Calculated properties

We ran RPBE on Mg substituting for Si at the (110) twin boundary in MnP-type NiSi (one solute atom per 0.68 nm²) (remark: not checked against measurements) and found that its segregation energy from a substitutional site in bulk NiSi (negative if bound) (most stable site) is -0.38 eV.